Al(CH2CHCH2)(CH3)2(a) → Al(CH2CHCH2)(CH3)(a) + CH3(a) at the Al-terminated NiAl(100) surface; harmonic transition-state theory on r²SCAN+rVV10//rev-vdW-DF2 (remark: the same calculation in rev-vdW-DF2 missed its lab check on barriers); log10 of the forward rate coefficient in s⁻¹ at 200 °C 9.9; log10 of the forward rate coefficient in s⁻¹ at 300 °C 10.4; log10 of the forward rate coefficient in s⁻¹ at 400 °C 10.8; log10 of the site-normalized backward rate constant in s⁻¹ at unit coverages, 300 °C 7.1; common logarithm of the reaction probability per molecule striking the surface from the gas at 300 °C 0.0
RuCl2(CO)3 adsorbed on Al-terminated RuAl(100) precovered with 22.3 Ru per nm², 1.07 nm² cell; rev-vdW-DF2 (remark: the layer rearranges into a lower form than its reference; an adsorbed state may be short-lived; it may split as it lands; the layer has a lower arrangement that the search missed; the layer is metastable); minimum Ru(ads)-Ru(surf) bond distance 2.83 Å; shortest interfacial C–Ru bond, adsorbate C to surface Ru 1.99 Å; shortest interfacial O–Ru bond, adsorbate O to surface Ru 2.16 Å; shortest interfacial Cl–Ru bond, adsorbate Cl to surface Ru 2.29 Å; maximum Ru-C bond length within the adsorbate 1.95 Å; maximum C-O bond length within the adsorbate 1.25 Å
HfSiO4 (hafnium silicate) (I4_1/amd), interstitial Cu, each chemical potential set to the energy per atom of the pure element; hybrid DFT (HSE06) (remark: a lower state may be missing; not checked against measurements); midgap formation energy 3.27 eV; lowest-formation-energy charge state at midgap 1 e; formation energy (charge +2, Fermi level at VBM) -2.51 eV; formation energy (charge +1, Fermi level at VBM) -0.36 eV; formation energy (charge -1, Fermi level at VBM) 11.24 eV
Al2SbAs (P-4m2), interstitial Cu, an ordered alloy, in the growth that favours it most, with chemical potentials relative to the elements of -0.11 eV for Cu; r²SCAN+rVV10 with HSE06 band edges (remark: a lower state may be missing; not checked against measurements); formation energy (charge +1, Fermi level at VBM) 0.62 eV; formation energy (charge -1, Fermi level at VBM) 3.37 eV; midgap formation energy 1.29 eV
rutile tin dioxide, Sn vacancy complexed with a substitutional Sb impurity at the Sn site, charge -2, spin 1/2, about C1 symmetry, nucleus: O with 3 Sn at 2.07 to 2.09 Å, 2.62 Å from the atom with the most spin; hybrid DFT (HSE06) (remark: not fully relaxed); ¹⁷O principal hyperfine coupling constant (smallest in magnitude) -0.76 MHz; principal component of A(¹⁷O) with the second-largest magnitude -1.48 MHz; ¹⁷O principal hyperfine coupling constant (largest in magnitude) -37.2 MHz; core-polarization contribution to the ¹⁷O isotropic hyperfine coupling constant 9.80 MHz
bond-breaking step RhF6* → RhF5* + F* on fluorine-precovered rhodium (111), 9.9 F nm⁻², lateral cell area: 1.01 nm²; r²SCAN+rVV10//rev-vdW-DF2 (remark: the same calculation in rev-vdW-DF2 missed its lab check on clean surfaces' barriers; the energy of spin polarization is rev-vdW-DF2's; the slab's lower magnetic state isn't used; may be off by tenths of an eV, from the treatment of spin); forward activation barrier from the adsorbed reactant 1.15 eV
rutile-phase GeO2 (space group P42/mnm) with 2.08% of the O atoms replaced by H (1.5×10²¹ cm⁻³), non-SOC calculation, ordered array of neutral impurities, host at its undoped r2SCAN lattice constants; LAK on r²SCAN geometries (remark: the same calculation in HSE06 missed its lab check); calculated change in Eg on adding as many electrons to the undoped host in jellium 0.005 eV; increase in the optical gap ΔEg,opt (undoped host, equal electron density in jellium) 1.509 eV; Drude effective mass of the pure host with as many conduction electrons on a homogeneous positive background 0.489 m₀; unscreened plasma energy Ep of the undoped host with an equal conduction-electron density on a uniform positive background 2.05 eV
cleavage of hydrogen from surface-bound CH3CHCHC, with CH2CHCHC and H both staying adsorbed, on Ni2Al3(10-11) terminated by aluminum; RPBE//rev-vdW-DF2; forward activation barrier from the adsorbed reactant 1.31 eV
bare molybdenum (110) substrate, band of the antisymmetric C-H stretch of CH3 bonded to Al and Mo (one mode per cell) at the reacting site after the step AlHMe2 → AlMe2* + H*, A_cell = 1.1 nm²; r²SCAN+rVV10 (remark: the product may have lower forms); average length of the bonds undergoing the stretching vibration 1.095 Å; Cartesian force constant of the bonded pair projected onto the bond axis 30.0 eV/Å²
amorphous Ga-Zn oxide (Ga:Zn = 5:1), O atom (bonded to 3 Ga and 1 Zn; to 3 Ga without the defect; 2.80 Å from the defect) at an O vacancy holding one H (charge -1; as H on metal; the missing O was bonded to 3 Ga; nearest metals Ga at 1.6 Å, Ga at 1.7 Å, Ga at 2.1 Å, Ga at 3.2 Å and Ga at 3.6 Å); DFT (r2SCAN) (remark: such values missed their lab check; a learned potential made the glass; metals trap two of the electrons); C_Q(¹⁷O) -3.35 MHz; EFG tensor asymmetry 0.40
wurtzite aluminum nitride, Al vacancy complexed with a substitutional Hf impurity at the Al site, spin-1/2 center with charge -1 and roughly C1 symmetry; PBEsol on HSE06 geometries; summed spin population Σρ(Al) 0.03 electrons; summed spin population Σρ(Hf) 0.00 electrons; summed spin population Σρ(N) 0.97 electrons
the reactant complex of the gas-phase protolysis Al(C2H5)2(OH) + H2O → Al(C2H5)(OH)2 + C2H6, singlet; r²SCAN-D4//ωB97X-D3(BJ) (remark: not checked against measurements); 298 K enthalpy referenced to the isolated reactants -75.8 kJ mol⁻¹
amorphous Ga-Zn oxide (Ga:Zn = 2:1), O atom (bonded to 1 Ga and 2 Zn at 1.81 to 1.93 Å), defect-free, quenched sample 6; DFT (r2SCAN) (remark: such values missed their lab check; a learned potential made the glass); C_Q(¹⁷O) 5.09 MHz; EFG tensor asymmetry 0.47
decomposition of the HI adsorbate to H and I adatoms on silicon-terminated Mo5Si3(110); harmonic transition-state theory on r²SCAN+rVV10//rev-vdW-DF2 (remark: the same calculation in rev-vdW-DF2 missed its lab check on barriers); log10 of the forward rate coefficient in s⁻¹ at 200 °C 12.1; log10 of the forward rate coefficient in s⁻¹ at 300 °C 12.2; log10 of the forward rate coefficient in s⁻¹ at 400 °C 12.3; log10 of the site-normalized backward rate constant in s⁻¹ at unit coverages, 300 °C -5.6; common logarithm of the reaction probability per molecule striking the surface from the gas at 300 °C 0.0
bare Co(0001), surface Co atom (bonded to 9 Co, and to C and O of the adsorbate; level with the adsorbate-free surface's top heavy atom; one of 3 alike) beside the adsorbed product of the step CCTBA → CO* + C11H10Co2O5* (CCTBA dissociates at its Co-C bond), coverage 1.19 per nm²; PBEsol ΔSCF on r²SCAN+rVV10 geometries (remark: its lab check passed, but had no case like this; the product may have lower forms; about the mean of a spin-split line); binding energy offset of the cobalt 2p3/2 photoemission peak from the substrate's own peak -0.13 eV
m-zirconia, substitutional Ru impurity at the Zr site, charge 0, spin 1, about C1 symmetry, nucleus: O with 1 Ru at 2.06 Å and 3 Zr at 2.18 to 2.31 Å, 2.06 Å from the atom with the most spin; hybrid DFT (HSE06); ¹⁷O hyperfine coupling (Axx + Ayy + Azz)/3 -5.63 MHz; electron–nuclear dipolar coupling constant T for ¹⁷O (A∥ = A_iso + 2T) 3.52 MHz; ¹⁷O nuclear quadrupole coupling e²Qq/h -2.73 MHz; asymmetry parameter of the electric-field-gradient (EFG) tensor 0.21; net spin within the atom's Voronoi cell 0.074 electrons; net s-electron spin within the atom's projector augmented-wave sphere 0.002 electrons
gas-phase abstraction TaH3Cp2 + CH3 → TaH2Cp2 + CH4; ωB97X-D3(BJ); net atomic charge of Ta in the first product by Hirshfeld partitioning 0.26 e; C–H internuclear separation for the new bond in the second-listed product 1.10 Å; MBO of the newly formed C–H bond in product 2 1.00; Hirshfeld (stockholder) charge on the second product's C atom -0.17 e
an extra Br atom in amorphous WSi2, mean over cells, without zero-point energy; DFT (r2SCAN) (remark: not checked against measurements; the glass itself settled at a site, which makes this unsure; a site's energy may be too low, if the glass itself settled; a most stable site has a host atom moved to another place, and a lower one may have been missed; a learned potential made the glass); dissolution energy per atom from gaseous Br2 at the most stable site 1.53 eV
Si3N4 (amorphous, surface NH2: 4.3 nm⁻², surface NH: 4.3 nm⁻²), etch step (*N)3SiF + HCl(g) → (*N)2SiClF + *NH (HCl breaking the Si-N back bond), cleavage of the 1.74 Å bond of the Si initially coordinated by F at 1.61 Å and N at 1.74, 1.74 and 1.75 Å, cell area 1.16 nm²; r²SCAN+rVV10 (remark: this method missed its lab check on barriers; a higher saddle may lie on the way; its edge-sharing tetrahedra may be unusually reactive; one patch of a glass that a learned potential made; one site of one small amorphous model; the saddle covers only a later part of the step; the saddle covers only part of the step; the surface is metastable, as it has a lower form); ΔE‡_rev 1.73 eV
shorted metal/ferroelectric/metal capacitor with a tetragonal PbTiO3 (001) film (space group P4mm) between a SrO-ended SrRuO3(001) bottom contact and a Pd(001) top contact, 17 cation planes thick, ending in TiO2, cubic perovskite SrRuO3 and fcc Pd strained to fit the film, abrupt single-domain model; RPBE on r²SCAN+rVV10 geometries (remark: not checked against measurements; sensitive to spin; a band edge is near the Fermi level in r2SCAN+rVV10, so carriers may spill into the film; carriers spilled into the film in r2SCAN+rVV10, so barriers and fields reflect a pinned band edge, not the interface); change in mean electron barrier of both interfaces on polarization reversal (Pup − P_down) 0.33 eV
aminated (001) surface of monoclinic HfO2 with 3.8 bridging NH2 and 3.8 bridging OH groups per nm², intact adsorbed EtOH, adsorption density 0.95 nm⁻²; r²SCAN on r²SCAN+rVV10 geometries (remark: the surface is metastable, as it has a lower form); E_vac(with adsorbate) − E_vac(without adsorbate) -0.59 eV
clean hexagonal La2O3(0001), O atom (bonded to C; O-C 1.14 Å) of intact adsorbed Mo(CO)6, adsorption density 0.83 nm⁻²; PBEsol ΔSCF on r²SCAN+rVV10 geometries (remark: not checked against measurements; a bond of the surface opens; a little less sure, as it converged slowly); core-level O 1s binding-energy shift relative to O bonded to C in gaseous hexacarbonylmolybdenum -1.80 eV
LiIr3 (Imm2); r²SCAN+SOC + Boltzmann transport (remark: the same calculation in r2SCAN missed its lab check); phonon-limited electrical resistivity along a at 295 K 10.8 μΩ cm; ρb(295 K), phonon-limited 28.7 μΩ cm; electrical resistivity due to phonon scattering at 295 K, current along c 22.3 μΩ cm; direction-averaged phonon-limited resistivity at 295 K 17.4 μΩ cm
Si2H6* splitting into 2 SiH3* on Si-terminated NiSi2(111) precovered with 15.6 Si per nm², lateral cell area: 1.15 nm²; harmonic transition-state theory on RPBE//rev-vdW-DF2; common logarithm of the reaction probability per molecule striking the surface from the gas at 300 °C -17.1